trigonal Pt2Al3 (space group P-3m1, trigonal), substrate-free layer, 0.63 nm thick, parallel to the (01-12) plane, 9 atomic layers; r²SCAN; relaxed interlayer spacing (layers 1 and 2 from the top): 0.017 Å; relaxed interlayer spacing (layers 2 and 3 from the top): 0.213 Å; relaxed interlayer spacing (layers 3 and 4 from the top): 1.728 Å
Os (space group P63/mmc), free-standing 0.65 nm thick (0001) film, 3 atomic layers, with 7.7 O atoms/nm² adsorbed in an ordered layer on the top face; r²SCAN; relaxed interlayer spacing (layers 1 and 2 from the top): 2.128 Å; relaxed interlayer spacing (layers 2 and 3 from the top): 2.090 Å
cubic Mo3Al (space group Pm-3n, cubic), substrate-free layer, 0.61 nm thick, parallel to the (110) plane, 7 atomic layers, both faces Mo-terminated and cut 0.87 Å above the next Al layer; r²SCAN (remark: magnetic here, unlike the bulk, perhaps spuriously); relaxed interlayer spacing (layers 1 and 2 from the top): 0.551 Å; relaxed interlayer spacing (layers 2 and 3 from the top): 1.061 Å; relaxed interlayer spacing (layers 3 and 4 from the top): 0.802 Å
cubic ZrN (space group Fm-3m, cubic), substrate-free layer, 2.29 nm thick, parallel to the (100) plane, 10 atomic layers; r²SCAN; relaxed interlayer spacing (layers 1 and 2 from the top): 2.263 Å; relaxed interlayer spacing (layers 2 and 3 from the top): 2.296 Å; relaxed interlayer spacing (layers 3 and 4 from the top): 2.291 Å
cubic CoSi (space group P2_13, cubic), substrate-free layer, 1.1 nm thick, parallel to the (100) plane, 20 atomic layers, both faces Co/Si-terminated and cut 0.87 Å above the next Co/Si layer, with 5.2 Cl atoms/nm² adsorbed in an ordered layer on the top face; r²SCAN (remark: magnetic here, unlike the bulk, perhaps spuriously); relaxed interlayer spacing (layers 1 and 2 from the top, negative as they have swapped): -0.109 Å; relaxed interlayer spacing (layers 2 and 3 from the top): 0.768 Å; relaxed interlayer spacing (layers 3 and 4 from the top): 0.212 Å
tetragonal Al3Ti (space group I4/mmm, tetragonal), substrate-free layer, 1.37 nm thick, parallel to the (112) plane, D022 structure, 6 atomic layers; r²SCAN (remark: magnetic here, unlike the bulk, perhaps spuriously); relaxed interlayer spacing (layers 1 and 2 from the top): 2.275 Å; relaxed interlayer spacing (layers 2 and 3 from the top): 2.291 Å; relaxed interlayer spacing (layers 3 and 4 from the top): 2.281 Å
Au (space group Fm-3m), free-standing 1.19 nm thick (111) film, 5 atomic layers, with 6.8 F atoms/nm² adsorbed in an ordered layer on the top face; r²SCAN; relaxed interlayer spacing (layers 1 and 2 from the top): 2.347 Å; relaxed interlayer spacing (layers 2 and 3 from the top): 2.375 Å; relaxed interlayer spacing (layers 3 and 4 from the top): 2.371 Å
Ni2Si (space group Pnma), free-standing 1.75 nm thick (001) film, 30 atomic layers, both faces Ni-terminated and cut 0.64 Å above the next Si layer; r²SCAN; relaxed interlayer spacing (layers 1 and 2 from the top): 0.449 Å; relaxed interlayer spacing (layers 2 and 3 from the top): 0.417 Å; relaxed interlayer spacing (layers 3 and 4 from the top): 0.785 Å